Simulation summary

1. monoclinic Sc5O6 (C2/m, No. 12): r²SCAN shear modulus 106 GPa, Young's modulus 262 GPa
2. tetragonal BeZnSi2P4 (I-4, No. 82): r2SCAN+rVV10 bulk modulus 99 GPa
3. triclinic Hf7ZrO16 (P1, No. 1), gap: HSE06, wavelength: 532, thickness: 500: an independent-particle absorption spectrum (r2SCAN, shifted to HSE06's gap) theoretical height of the onset of absorption above the band gap 0.30 eV, refractive index at 532 nm 2.14, birefringence at 532 nm 0.055
4. InAl4Sb5 (Imm2), temperature: 300, mass of: In, mass: 69.7: Boltzmann equation in r2SCAN+rVV10, with In's mass set to 69.7 share of the lattice thermal conductivity that is tunnelling between modes at 300 K by the Boltzmann equation in r2SCAN, with one element's mass changed 0.64 %, share of the heat-carrying phonons' scattering that is by four-phonon collisions at 300 K by the Boltzmann equation in r2SCAN, with one element's mass changed 17.6 %, free path beyond which half of the heat is carried at 300 K by the Boltzmann equation in r2SCAN, with one element's mass changed 573.2 nm, lattice thermal conductivity along a at 300 K by the Boltzmann equation in r2SCAN, with one element's mass changed 31.03 W/(m K), lattice thermal conductivity along b at 300 K by the Boltzmann equation in r2SCAN, with one element's mass changed 22.90 W/(m K), lattice thermal conductivity along c at 300 K by the Boltzmann equation in r2SCAN, with one element's mass changed 26.11 W/(m K)
5. rhombohedral Zn4Se3S (R3m, No. 160): r²SCAN lattice thermal conductivity along a at 300 K by the Boltzmann equation in r2SCAN 16.01 W/(m K), lattice thermal conductivity along b at 300 K by the Boltzmann equation in r2SCAN 16.01 W/(m K), lattice thermal conductivity along c at 300 K by the Boltzmann equation in r2SCAN 14.35 W/(m K), free path beyond which half of the heat is carried at 300 K by the Boltzmann equation in r2SCAN 214.6 nm, mean lattice thermal conductivity with one isotope of each element at 300 K by the Boltzmann equation in r2SCAN 16.13 W/(m K), share of the heat-carrying phonons' scattering that is by four-phonon collisions in r2SCAN at 300 K 14.2 %
6. monoclinic La2Fe2Si2N (C2/m, No. 12): r²SCAN bulk modulus 86 GPa
7. cubic La3GaO (Pm-3m, No. 221): r2SCAN+rVV10 ratio of the second-greatest to the greatest of the three principal plasma energies 1, share of sunlight that a flat surface absorbs 39 %, transmittance of daylight through a film 200 nm thick 0.00 %, plasmonic quality −ε1/ε2 at 555 nm 0.42, reflectance at 555 nm 59 %, contrast of the reflectance between polarisations at 555 nm 0 points
8. tetragonal Zn5Te4S (I-4, No. 82): r2SCAN+rVV10 density 5.53 g/cm³, energy above competing phases 22 meV/atom, cohesive energy 2.75 eV/atom
9. TiSn3O8 (Immm): HSE lattice thermal conductivity along a at 300 K by the Boltzmann equation in HSE06 25.98 W/(m K), lattice thermal conductivity along b at 300 K by the Boltzmann equation in HSE06 19.59 W/(m K), lattice thermal conductivity along c at 300 K by the Boltzmann equation in HSE06 17.27 W/(m K), free path beyond which half of the heat is carried at 300 K by the Boltzmann equation in HSE06 52.3 nm, mean lattice thermal conductivity with one isotope of each element at 300 K by the Boltzmann equation in HSE06 21.46 W/(m K), share of the heat-carrying phonons' scattering that is by four-phonon collisions at 300 K by the Boltzmann equation in HSE06 4.0 %
10. rhombohedral Mn2Co4GaGe (R-3m, No. 166): r2SCAN+DMFT at 600 K with a fixed double counting resistivity's change with a tenth of the assumed scattering rate 21 %, paramagnet's power factor at 600 K by DMFT 0.4 μW/(cm K²), paramagnet's electronic thermal conductivity at 600 K by DMFT 8.8 W/(m K)
11. orthorhombic Sm3ZnO (Cmcm, No. 63): anisotropic Eliashberg theory in r2SCAN superconducting temperature by anisotropic Eliashberg theory in r2SCAN, with any correction for spin-orbit coupling 1.4 K
12. tetragonal Mo9NiSi6 (I-42m, No. 121): r2SCAN+rVV10 width of the hyperbolic range of photon energy 0.00 eV, chroma C* 6, lightness L* 80, redness a* 1, yellowness b* 6, least plasma energy over polarisations 1.99 eV